Computed values

harmonic transition-state theory on r²SCAN+rVV10//rev-vdW-DF2 gives the elementary step CNC(CH3)NC* + * → CNC(CH2)NC* + H* on Ni(111) (remark: the same calculation in rev-vdW-DF2 missed its lab check on barriers) a log10 of the forward rate constant in s⁻¹ (200 °C) of -4.7, a log10 of the forward rate constant in s⁻¹ (300 °C) of -1.7, a log10 of the forward rate constant in s⁻¹ (400 °C) of 0.4 and a log10 of the backward rate constant in s⁻¹ (300 °C, per site at unit coverages) of 3.1.